Measurements on AlFe3 (Fm-3m) find a saturation moment per atom of 1.3 μB. D03 AlFe3 was studied in LDA (VWN), where its net moment equals 1.36 μB per atom.
Within DFT-r2SCAN, Cr3SnN in Pm-3m is found to have a net moment of 0.00 μB per atom.
Within vdW-DF-cx, Ni2FeMn3 in P4/mmm, no. 123 is found to have a net moment of 1.94 μB per atom.
Within DFT-PBEsol, Pt9MnTa2 in P4/mmm, no. 123 is found to have a net moment of 0.41 μB per atom.
Co5Al in P4/mmm was studied in DFT-r2SCAN, where its net moment equals 1.43 μB per atom.
Within LDA+U, CdReSr2O6 in Fm-3m, no. 225 is found to have a net moment of 0.10 μB per atom.
Within DFT-r2SCAN, Hg5Cu4Mn in P4/mmm, no. 123 (+1.2% biaxial strain parallel to (001)) is found to have a net moment of 0.41 μB per atom.
NiMn3 in P-4m2, no. 115 was studied in BEEF-vdW, where its net moment equals 0.00 μB per atom.
H4CoO2Br2 in C2/m, no. 12 was studied in M08-SO, where its net moment equals 0.33 μB per atom.
Within PBEsol+SOC, MnIn3Co2S8 in R-3m, no. 166 is found to have a net moment of 0.65 μB per atom.
Within DFT-PBEsol, RbMgCrI6 in P312 is found to have a net moment of 0.33 μB per atom.
Within r2SCAN+rVV10, Cr2NbSe5S in Cm, no. 8 is found to have a net moment of 0.58 μB per atom.
Within rVV10, C6H18Cr2N12 in R-3, no. 148 (4 GPa) is found to have a net moment of 0.16 μB per atom.
D019 Co3Mo (+0.5% biaxial strain parallel to (0001)) was studied in DFT-PBEsol, where its net moment equals 0.19 μB per atom.
Ni7LaO12 in Im-3, no. 204 was studied in BEEF-vdW, where its net moment equals 0.24 μB per atom.
Within HISS, PuSi2 in I41/amd (remark: not the ground state) is found to have a net moment of 1.57 μB per atom.
VTi2SSe5 in P3m1, no. 156 (shear strain of +1.5% between the [11-20] and [1-100] directions) was studied in rev-vdW-DF2, where its net moment equals 0.11 μB per atom.
Ga5Mn2Ti in I4/mmm, no. 139 was studied in DFT-r2SCAN, where its net moment equals 0.75 μB per atom.
Ag4Mo in I4/m, no. 87 was studied in DFT-r2SCAN, where its net moment equals 0.61 μB per atom.
CoSrF6 in R-3m, no. 166 was studied in r2SCAN+rVV10, where its net moment equals 0.62 μB per atom.
Cs4IrS4 in C2/m was studied in HISS (remark: not the ground state), where its net moment equals 0.33 μB per atom.
Within DFT-HSE06, Cs2LiCrH6 in P-3m1 (spins alternating (10-11) planes) is found to have a net moment of 0.00 μB per atom.
Mn6CAs2 in P-31m, no. 162 (10 GPa) was studied in TASK, where its net moment equals 1.95 μB per atom.
Within DFT-HSE06, VCu3 in P63/mmc (on the lattice of VPd3) is found to have a net moment of 0.76 μB per atom.